The (012) surface of Ag3SnTe3 (P21/c) was studied in r2SCAN+rVV10, where its surface energy per unit area equals 0.34 J m-2.

a La2CoO4(101) slab (P42/ncm, No. 138) was studied in DFT-r2SCAN, where its surface energy per unit area equals 1.08 J m-2.

Within DFT-r2SCAN, an YMnIr(101) slab (Imma, No. 74) (remark: perhaps lowered by a distortion) is found to have a surface energy per unit area of 1.59 J m-2.

Within DFT-r2SCAN, a CaAl2As2O7(0001) slab (R32, No. 155) is found to have a surface energy per unit area of 0.82 J m-2.

Within r2SCAN+rVV10, a CuHgInTe3(100) slab (Cm, No. 8) is found to have a surface energy per unit area of 0.44 J m-2.

Within r2SCAN+U, a Ca2CrO4(100) slab (Pbca, No. 61) is found to have a surface energy per unit area of 0.96 J m-2.

The (041) surface of Ba4Cu (Cmce) was studied in r2SCAN+rVV10, where its surface energy per unit area equals 0.44 J m-2.

Within DFT-r2SCAN, a CaPt5(11-20) slab (P6/mmm, No. 191) is found to have a surface energy per unit area of 1.69 J m-2.

a La3ScO6(11-23) slab (R-3, No. 148) was studied in DFT-r2SCAN, where its surface energy per unit area equals 0.99 J m-2.

an InSn16(BF4)7F28(11-2) slab (Cm, No. 8) was studied in r2SCAN+rVV10 (remark: perhaps lowered by a distortion), where its surface energy per unit area equals 0.30 J m-2.

Within DFT-r2SCAN, a Cu8ScIn7Se8S8(22-1) slab (C2, No. 5) is found to have a surface energy per unit area of 0.47 J m-2.

a double perovskite LiSm2IrO6(10-1) slab was studied in DFT-r2SCAN, where its surface energy per unit area equals 1.30 J m-2.

Within r2SCAN+U, the (1-101) surface of Y7ScCr8Te8O48 (P-1) (remark: may be polar) is found to have a surface energy per unit area of 1.34 J m-2.

Within DFT-r2SCAN, an Ag24Sb7SiS32(110) slab (Cm, No. 8) is found to have a surface energy per unit area of 0.19 J m-2.

Within RPBE, a Pd5S2(20-1) slab (C2/c, No. 15) (remark: perhaps lowered by a distortion) is found to have a surface energy per unit area of 0.37 J m-2.

a LuNiGa(210) slab (Pnma, No. 62) (spin polarization neglected) was studied in DFT-r2SCAN, where its surface energy per unit area equals 1.50 J m-2.

Within DFT-r2SCAN, a LaTi2Ir2(103) slab (I4/mmm, No. 139) is found to have a surface energy per unit area of 1.66 J m-2.

an AgSn3Se4(111) slab (Cmmm, No. 65) was studied in RPBE, where its surface energy per unit area equals 0.09 J m-2.

a strontium nitride(211) slab (Ia-3, No. 206) was studied in DFT-r2SCAN (remark: may be polar), where its surface energy per unit area equals 0.71 J m-2.

The (111) surface of HfAl2 (Fd-3m) was studied in DFT-r2SCAN, where its surface energy per unit area equals 1.61 J m-2.

The (332) surface of Nb4CoSi (P4/mcc) (no spin) was studied in DFT-r2SCAN, where its surface energy per unit area equals 2.63 J m-2.

Within DFT-r2SCAN, the (105) surface of Hf2Au (I4/mmm) is found to have a surface energy per unit area of 1.89 J m-2.

a trititanium aluminide(0001) slab (P63/mmc, No. 194) was studied in DFT-r2SCAN, where its surface energy per unit area equals 2.18 J m-2.

an In2AlAs3(001) slab (I-4m2, No. 119) was studied in r2SCAN+rVV10, where its surface energy per unit area equals 0.94 J m-2.

The (101) surface of RbVN2 (I-42d) was studied in DFT-r2SCAN (remark: may be polar), where its surface energy per unit area equals 1.20 J m-2.

a NiPtO2(01-12) slab (R-3m, No. 166) was studied in DFT-r2SCAN, where its surface energy per unit area equals 1.04 J m-2.

Within DFT-r2SCAN, a Ta4GaB(310) slab (P4/mcc, No. 124) is found to have a surface energy per unit area of 3.26 J m-2.

a cubic perovskite barium zirconate(100) slab was studied in DFT-r2SCAN, where its surface energy per unit area equals 1.18 J m-2.

a Ni3PdGe4(001) slab (P21/m, No. 11) (spin polarization neglected) was studied in DFT-r2SCAN, where its surface energy per unit area equals 1.15 J m-2.

Within r2SCAN+rVV10, the (110) surface of KOs2O6 (P-1) is found to have a surface energy per unit area of 0.99 J m-2.

a PdAl2(211) slab (Fm-3m, No. 225) was studied in DFT-r2SCAN, where its surface energy per unit area equals 1.17 J m-2.

The (0001) surface of 4H-SnS2 (P63mc) was studied in r2SCAN+rVV10, where its surface energy per unit area equals 0.14 J m-2.